Calculated properties

- Sc2Pt5Si3 (space group Cmc21): r2SCAN mean atoms-in-molecules (AIM) basin volume for Sc 10.3 Å3, mean atoms-in-molecules (AIM) basin volume for Pt 21.2 Å3, mean atoms-in-molecules (AIM) basin volume for Si 10.4 Å3
- U₆Mn (space group #140): r2SCAN mean atoms-in-molecules (AIM) basin volume for U 20.6 Å3, mean atoms-in-molecules (AIM) basin volume for Mn 13.6 Å3
- BiHfIrO₆ (space group #163): r2SCAN mean atoms-in-molecules (AIM) basin volume for Bi 17.7 Å3, mean atoms-in-molecules (AIM) basin volume for Hf 10.0 Å3, mean atoms-in-molecules (AIM) basin volume for Ir 11.5 Å3, mean atoms-in-molecules (AIM) basin volume for O 13.6 Å3
- C₁₂H₁₄O₄S₃ (space group #2): r2SCAN+rVV10 mean atoms-in-molecules (AIM) basin volume for C 10.2 Å3, mean atoms-in-molecules (AIM) basin volume for H 6.3 Å3, mean atoms-in-molecules (AIM) basin volume for O 17.7 Å3, mean atoms-in-molecules (AIM) basin volume for S 13.0 Å3
- MoPt₂ (space group #71): r2SCAN mean atoms-in-molecules (AIM) basin volume for Mo 12.6 Å3, mean atoms-in-molecules (AIM) basin volume for Pt 16.4 Å3
- TiNi5Pt6 (space group Cmmm): r2SCAN mean atoms-in-molecules (AIM) basin volume for Ti 8.4 Å3, mean atoms-in-molecules (AIM) basin volume for Ni 10.3 Å3, mean atoms-in-molecules (AIM) basin volume for Pt 16.8 Å3
- Ba₈PdAs₂ (space group #12): r2SCAN mean atoms-in-molecules (AIM) basin volume for Ba 48.9 Å3, mean atoms-in-molecules (AIM) basin volume for Pd 49.3 Å3, mean atoms-in-molecules (AIM) basin volume for As 49.6 Å3
- marcasite-type RuAs2 (space group Pnnm): r2SCAN mean atoms-in-molecules (AIM) basin volume for Ru 15.6 Å3, mean atoms-in-molecules (AIM) basin volume for As 17.5 Å3
- Cs3Na2ScF9 (space group P-3m1): r2SCAN mean atoms-in-molecules (AIM) basin volume for Cs 31.7 Å3, mean atoms-in-molecules (AIM) basin volume for Na 8.1 Å3, mean atoms-in-molecules (AIM) basin volume for Sc 8.1 Å3, mean atoms-in-molecules (AIM) basin volume for F 15.8 Å3
- K₂Cd(N₃)₄ (space group #12): r2SCAN mean atoms-in-molecules (AIM) basin volume for K 20.2 Å3, mean atoms-in-molecules (AIM) basin volume for Cd 15.6 Å3, mean atoms-in-molecules (AIM) basin volume for N 15.0 Å3
- C₁₉H₁₁F₃FeO₄ (space group #2): r2SCAN+rVV10 mean atoms-in-molecules (AIM) basin volume for Fe 9.1 Å3, mean atoms-in-molecules (AIM) basin volume for H 6.4 Å3, mean atoms-in-molecules (AIM) basin volume for C 10.1 Å3, mean atoms-in-molecules (AIM) basin volume for O 18.7 Å3, mean atoms-in-molecules (AIM) basin volume for F 15.4 Å3
- MgPtNbO₆ (space group #102): r2SCAN mean atoms-in-molecules (AIM) basin volume for Mg 4.6 Å3, mean atoms-in-molecules (AIM) basin volume for Pt 11.7 Å3, mean atoms-in-molecules (AIM) basin volume for Nb 9.0 Å3, mean atoms-in-molecules (AIM) basin volume for O 12.6 Å3